| crystal | method | remark | activation barrier from the adsorbed reactant [eV] |
|---|---|---|---|
| dissociation step *SiF3CH3 → *CH3 + *SiF3 on the (110) facet of Mo | RPBE//rev-vdW-DF2 | the saddle is mainly another motion than the bond's breaking; the reactant is unbound in this method, so this means little | 0.87 |
| loss of one H atom from adsorbed NH2NH to the Ru(0001) surface, leaving NHNH* and H* | optB88-vdW//rev-vdW-DF2 | the same calculation in rev-vdW-DF2 missed its lab check | 1.27 |